Computed values

We ran HSE06 on r2SCAN geometries on Tl-doped 3C-SiC (F-43m) with 6.25% of the C sites substituted (3.0×10²¹ cm⁻³) (neutral dopants in a periodic supercell, undoped r2SCAN lattice parameters, without SOC) (remark: not checked against measurements; the valence band edge is ill-defined) and found that its calculated mean energy of the second-lowest impurity band in the gap relative to the VBM is 1.77 eV, its calculated minimum energy of the second-lowest defect band within the gap, measured from the valence-band edge is 1.33 eV, its calculated highest energy of the second in-gap impurity band from the bottom above the top of the valence band is 2.29 eV, its filling of the second-lowest impurity band in the gap is 75 %, its Tl weight of the second-lowest in-gap impurity band is 31 % and its share of the second-lowest impurity band in the gap residing on Tl's neighboring atoms is 25 %.
We ran LAK on r2SCAN geometries on β-Ga2O3 (C2/m) with Se on 1.11% of the O sites (6.3×10²⁰ cm⁻³) (periodic array of neutral dopants, site beside 3 Ga (1 of them tetrahedral), at the undoped r2SCAN lattice, no spin-orbit coupling) (remark: not checked against measurements) and found that its calculated mean energy of the second-lowest impurity band in the gap relative to the VBM is 0.64 eV, its calculated minimum energy of the second-lowest defect band within the gap, measured from the valence-band edge is 0.54 eV, its calculated highest energy of the second in-gap impurity band from the bottom above the top of the valence band is 0.75 eV, its filling of the second-lowest impurity band in the gap is 100 %, its Se weight of the second-lowest in-gap impurity band is 35 % and its share of the second-lowest impurity band in the gap residing on Se's neighboring atoms is 8 %.